According to r²SCAN, ZnFe2Cr (Cmm2) has a hyperbolic window width of 0.00 eV and a mean ε2 over 800–2500 nm (interband only, no Drude term) of 50.
At the r²SCAN level, Rh2LaCa (Fm-3m) shows a reflectivity for light of wavelength 450 nm of 45 %, a reflectivity for light of wavelength 550 nm of 46 %, a reflectivity for light of wavelength 633 nm of 49 % and a reflectivity for light of wavelength 650 nm of 52 %.